DFT results

intermetallic PtAg$_{3}$Zn$_{4}$ in P4/mmm by PET-OMat-S (machine-learned potential) (remark: doubtful: it relaxed to a cell whose proportions differ from the given one's by over 8%) => Voigt–Reuss–Hill shear modulus 28.79 GPa, Young's modulus E in the Hill approximation 78.74 GPa, C11 160.7 GPa, C12 60.36 GPa, C13 89.39 GPa, C33 102.9 GPa
rubidium magnesium iron hydride (Rb$_{2}$MgFeH$_{6}$) in P-3m1, (11-20) facet, 11.9 Å thin film by HSE06 => E$_{vac}$ − E$_{CBM}$ 1.53 eV
Cd$_{3}$Zn$_{3}$Se$_{5}$Te in Cm, In on the Cd site (InCd) (site 2 of 3), substitution level 1/9 by PET-OMat-S+D3(BJ) (machine-learned potential) => energy of substitution 0.42 eV
intermetallic FePtCu$_{2}$(100) slab in I-4m2, 3.7 Å thin film by r2SCAN (remark: doubtful) => near-E$_{F}$ spin polarization -56.90 %